Simulation summary

crystal	symmetry	system	method	remark	result	experiment
AgAl3As2Te2	P-4m2	S at the Te position (STe), 1 in 8	HISS	-	theoretical width of the largest electronic gap close to EF 1.733 eV; theoretical energy gap between occupied and unoccupied states 1.733 eV	-
V8Ni(100)	I4/mmm	17.4 Å film	DFT-r2SCAN	doubtful: the cells may be in different spin or electronic states, so their differences needn't come from the stated change	work function 3.9 eV	-
Cu2CoSiO5	C2/m	-	DFT-r2SCAN	-	maximum site-projected spin moment 2.650 μ_B	-
Pd3AuZn4(110)	P4/mmm	6.1 Å film	DFT-HSE06	doubtful: it includes the strain energy of another functional's geometry	E_surf 1.2 J m-2	-
ζ′-Au5Sn	-	Pb at the Sn position (PbSn), 1 in 4	DFT-PBEsol	-	average DOS within approximately ±0.4 eV of the Fermi level 0.269 states/eV per atom	-
Sc3Si5	P1	neutral Sc vacancy (8-fold site), 32-atom cell	DFT-r2SCAN	-	average outward displacement of the defect's nearest neighbors -0.097 Å; maximum change in position of a host atom 0.185 Å	-
WCr3	Fm-3m	(110) surface, 6.2 Å film	PET-OMat-S (machine-learned potential)	-	E_surf 3.2 J m-2	-
Sr2NiPdSe4	C2/m	-	SevenNet-0 (machine-learned potential)	-	mixing energy relative to SrPdSe2 and SrNiSe2 in the Cmcm structure -1.572 meV/atom	-
BeCu(110)	Pm-3m	20.7 Å film	DFT-r2SCAN	doubtful	shortest interatomic distance 2.269 Å	-
GeTe	R-3m	isolated sheet, 3 layers	DFT-HSE06	-	theoretical E_gap 0.3 eV	bulk GeTe (R3m): optical gap 0.8 eV (crystalline, approximate absorption edge, probably Burstein-shifted above the true gap)
Ca3Zn2Ga	P4/mmm	(110) surface, 7.6 Å film	DFT-r2SCAN	-	work function 3.2 eV	-
CdHgZn2Te4(010)	Cm	8.8 Å film	DFT-HSE06	-	theoretical minimum vertical band gap 2.222 eV	-
TlCdSbBr6	P312	-	HISS	-	theoretical minimum vertical band gap 3.674 eV; harmonic average of the effective mass of holes over crystal directions 1.434 m_0	-
Nb3WMo4	P4/mmm	-	DFT-PBEsol	-	formation energy per atom -0.1 eV per atom	-
Ta5Ru3	P4/mmm	-	DFT-r2SCAN	-	average DOS within approximately ±0.2 eV of the Fermi level 1.073 states/eV per atom	-
MnFe2Ni(11-20)	P-6m2	3.7 Å film	DFT-r2SCAN	doubtful	work function 3.8 eV	-